Calculated properties

When the intermediate for Si-O bond breaking in aqueous HF etching of SiO₂ (cluster model Si(OH)₃-OSi(OH)₃) (no further explicit waters, etchant at 1 mol/L, associative path; at this point: adduct) is calculated with ωB97M-V/SMD//B3LYP-D4, the Si-O Wiberg bond order (bond to the leaving group) is 0.68, the q_IAO(central Si) is 1.96 e, the IAO atomic charge on the departing O atom is -1.03 e and the new-bond Si–F Wiberg index is 0.54.

When SiHCl₂ on Cl-precovered (7.2 Cl/nm²) Ru/Si-terminated CsCl-type RuSi(110) (in-plane cell area 0.97 nm²) is calculated with rev-vdW-DF2 (remark: the layer rearranges into a higher form than its reference, and a lower one may exist; an adsorbed state may be short-lived), the minimum adsorbate–surface Si–Ru distance is 2.40 angstrom, the minimum adsorbate–surface H–Ru distance is 1.75 angstrom, the longest Cl–Si bond in the adsorbed species is 2.08 angstrom and the adsorbate Si–H bond length is 1.70 angstrom.

When w-GaN:In with In at 8.33% of cation sites ((0001) epitaxial film, biaxial strain of +2%, alloy modelled by one Ga₄₄In₄N₄₈ SQS, spatially uniform P reversal passing through hexagonal BN-like layers) is calculated with HSE06 on r2SCAN+rVV10 geometries, the theoretical E_gap (at the transition state) is 2.73 eV.

We ran optB86b-vdW on r2SCAN geometries on Ge diffusing by the vacancy mechanism in Ta₂N (P-31m, No. 162) (on the Ta sublattice, in a pair with one Ta vacancy) (remark: not checked against measurements) and found that its binding energy of the solute–vacancy pair (positive values mean binding) is 1.08 eV.

We ran PBEsol ΔSCF on r2SCAN+rVV10 geometries on an In atom (in C2H6InO; bonded to O and C, and to 2 O of the surface) of the adsorbed product of the step O-InMe2* + H2O2 → O-InMe(OMe)* + H2O (earlier: InMe3 binds at O-H and loses Me as CH4) on surface-hydroxylated bixbyite-structured In₂O₃(111) bearing 3.4 bridge-bonded OH per nm² (coverage 0.56 × 10¹⁴ cm⁻²) (remark: not checked against measurements; the product may have lower forms) and found that its ΔCEBE(In 3d5/2) relative to In bonded to 3 C in gas-phase InMe3 is -1.32 eV.

When the reaction Rh(cyclo[CCHCHCHCH])(CH2CHCHCH2)* → Rh(CH2CHCHCH2)* + cyclo[CCHCHCHCH]* on Rh(100) is calculated with harmonic transition-state theory on RPBE//rev-vdW-DF2, the log10 of the reverse rate coefficient in s⁻¹ per surface site at 300 °C, for unit coverages of the reacting species is 11.2.

We ran binary-encounter-Bethe (BEB) theory on Hartree-Fock orbitals with an ωB97M-V threshold on gaseous TaF4(NiPr2) (name: (diisopropylamido)tetrafluorotantalum) (remark: not checked against measurements) and found that its total electron impact ionisation cross-section at 70 eV is 22.3 Å², its total electron impact ionisation cross-section at 100 eV is 22.9 Å², its total electron impact ionisation cross-section at 200 eV is 19.5 Å², its total electron impact ionisation cross-section at 500 eV is 12.1 Å² and its total electron impact ionisation cross-section at 1000 eV is 7.53 Å².

We ran HSE06 hybrid DFT on an O vacancy with added 2 H near the interface of HfO2 on Si(001) (2.7 Å into the amorphous HfO2 from interface 1, the upper (001) face of Si against HfO2) (remark: one site in one model) and found that its total spin moment in charge state 0 is 0.00 Bohr magnetons.

When a Ge dopant on a Si site adjacent to a B dopant on a Si site in alpha-quartz SiO₂ (P3₂21, No. 154) (M_tot = 2 μ_B at q = +1, M_tot = 1 μ_B at q = 0, metastable state at q = 0) is calculated with DD-r2SCAN (remark: such barriers missed their lab check, and real ones can be far lower), the Marcus barrier height for hole trapping at the defect with charge 0 is 0.01 eV.

When gaseous C6HF5 (name: pentafluorobenzene) is calculated with binary-encounter-Bethe (BEB) theory on G0W0 levels//ωB97X-D3(BJ) (remark: this method missed its lab check), the maximum total electron ionization cross section σ_max is 15.7 Å².

We ran HSE06 hybrid DFT on a Mn dopant on an Y site in bixbyite Y₂O₃ (on Y bonded to 6 O at 2.28 Å on average, magnetization 4 μB per cell at charge 0 and 5 μB per cell at charge -1) (remark: the carrier changes its orbital on the way; such barriers missed their lab check, and real ones can be far lower) and found that its classical activation energy for electron capture at charge 0, from the CC diagram is 0.19 eV and its nonradiative electron capture barrier in the Marcus approximation, charge state 0 before capture is 0.21 eV.

We ran r2SCAN meta-GGA on substitutional Sn on the Al site at the Σ3 (111)[1-10] symmetric tilt grain boundary of CsCl-type NiAl (Al substitutional site, 1.8 Å off the boundary plane, 1 solute/0.57 nm²) (remark: not checked against measurements) and found that its E_seg relative to a substitutional site in bulk NiAl (negative if bound) is -0.35 eV.